DFT results

Within r2SCAN meta-GGA, ZrGaSi$_2$ in Cmcm is found to have a volume of 18.0 Å³/atom.
Within r2SCAN+rVV10, NbO2Br in Pnma is found to have a formation energy of -2.37 eV/atom.
Within r2SCAN+rVV10, a (001) slab of Ba$_2$CuO$_2$Br in Pmmn is found to have a surface energy of 0.22 J/m2.
Within r2SCAN+rVV10, calcite-type AlBO3 in R-3c is found to have a formation energy of -3.01 eV/atom.
A (110) slab of Mn$_3$Ni$_4$Sb$_3$ in Imm2 was studied in RPBE, where its adsorption energy of whole CO in RPBE equals -1.44 eV.
Within DFT (PBEsol), YTa5Ru4 in P4/mmm is found to have a density of 13.85 g/cm³ and a states at Fermi level of 0.86 per eV per atom.
Within DFT (PBE), a (001) slab of MgPt$_8$Ag in C2/m is found to have a surface energy of 1.17 J/m2.
Within r2SCAN meta-GGA, Si: silicon with 1 C and 2 Si added, structure fcaac3 is found to have an energy from the start of -4.83 eV.